Simulation summary

face-centered cubic lithium metal; LDA; theoretical E_gap 0.00 eV; vs expt.: Li (phase not stated): band gap = 0 eV (a metal, no gap)
wurtzite zinc selenide (P63mc); r²SCAN; relative energy vs. the sphalerite-type polymorph 4.29 meV per atom